When Rb$_4$IrO$_4$ in C2/m is calculated with DFT-LDA, the net magnetization is 0.33 μB/atom.

We ran GGA-PBEsol on a (11-20) surface slab of PtFeO$_2$ (film thickness ~8 Å, plane indexed on the ordered lattice, Co replacing the outermost Fe atoms) and found that its net magnetization is 0.37 μB/atom.

When the Co$_4$Ni (001) surface in Immm (18.3 Å thick layer) is calculated with LDA (VWN), the net magnetization is 1.41 μB/atom.

We ran HSE on SrLaCo$_2$O$_5$ in P4/mmm and found that its net magnetization is 0.76 μB/atom.